Simulation summary

Q: What does r2SCAN+rVV10 give for triclinic C$_{2}$H$_{6}$BiN$_{9}$OS in P$\bar{1}$, no. 2?
A: The ratio of bulk modulus to shear modulus is 1.89, the compressional wave velocity is 3.71 km/s, the speed of sound (transverse waves) is 2.07 km/s, the mean sound speed is 2.30 km/s, the Debye temperature θ$_{D}$ is 305 K and the minimum phonon thermal conductivity is 0.87 W/(m·K).

Task: estimate the r2SCAN+U result for Mn2FeSbO6 in P21/c.
Answer: ratio of bulk modulus to shear modulus 2.17, compressional wave velocity 7.15 km/s, speed of sound (transverse waves) 3.82 km/s, mean sound speed 4.27 km/s, Debye temperature θ$_{D}$ 574 K and minimum phonon thermal conductivity 1.7 W/(m·K)

Task: estimate the r²SCAN result for tetragonal CaPd$_{5}$In$_{2}$ in I4/mmm, no. 139 (remark: metallic, and in good metals electrons carry most of the heat).
Answer: ratio of bulk modulus to shear modulus 3.33, compressional wave velocity 4.07 km/s, speed of sound (transverse waves) 1.89 km/s, mean sound speed 2.12 km/s, Debye temperature θ$_{D}$ 244 K and minimum phonon thermal conductivity 0.65 W/(m·K)

Q: What does r²SCAN give for trigonal BaPtSbO$_{6}$ in P312, no. 149?
A: The ratio of bulk modulus to shear modulus is 2.63, the compressional wave velocity is 4.74 km/s, the speed of sound (transverse waves) is 2.38 km/s, the mean sound speed is 2.67 km/s, the Debye temperature θ$_{D}$ is 318 K and the minimum phonon thermal conductivity is 0.84 W/(m·K).